According to r2SCAN+SOC, Ti3Nb3Ta2C6 in Pm (remark: doubtful: it includes the strain energy of another functional's geometry) has an energy of mixing from Ti3TaC3 and Nb3TaC3 in the Cmcm structure of -15.72 meV/atom.